DFT results

Compound; Symmetry; Case; Theory; Remark; Result
BP; F-43m; Ga substituting for B at the (111) coherent twin boundary, rotation-type twin, net charge 0, vs. the equivalent bulk site; HSE06 on r²SCAN geometries (VASP); not checked against measurements; "site energy E_site in hexagonal (ABA) stacking at a distance of 1.0 Å from the central plane of the fault in the anion-face direction -0.117 eV; E_seg (cubic stacking, 1.6 Å from the fault midplane toward the cation face) -0.070 eV"
GaP; F-43m; interstitial Na at the (110) antiphase boundary, with a lateral rigid-body translation from the ideal structure, +1 charge state, with respect to its preferred site in the bulk; PBEsol on rescaled r²SCAN geometries (VASP); not checked against measurements; "relative energy of the site adjacent to 5 Ga and 5 P atoms at a distance of 1.0 Å from the middle of the fault -0.010 eV; relative energy of the site adjacent to 4 Ga and 6 P atoms at a distance of 2.9 Å from the middle of the fault -0.098 eV"
Au; Fm-3m; substitutional Be on the Au site at the (111) intrinsic stacking fault, referenced to the corresponding site in the bulk crystal; RPBE on rescaled r²SCAN geometries (VASP); "not checked against measurements; a lower structure may be missing"; "relative energy of the site with local hexagonal stacking at a distance of 1.2 Å from the middle of the fault 0.001 eV; segregation energy in a cubic-stacked layer 3.6 Å from the fault centre -0.006 eV"
Al3Sc; Pm-3m; Ga on Al's site at the coherent twin boundary on (111), a mirror twin, relative to its site in the bulk; PBEsol on rescaled r²SCAN geometries (VASP); not checked against measurements; "relative energy of the site adjacent to 8 Al and 4 Sc atoms at a distance of 0.0 Å from the middle of the fault -0.034 eV; relative energy of the site adjacent to 8 Al and 4 Sc atoms at a distance of 2.3 Å from the middle of the fault 0.019 eV"